Formula, Space group, Method, Calculated bandgap [eV]
Mg2Cd5HgS8 (magnesium cadmium mercury sulfide), #42, r2SCAN50, 4.71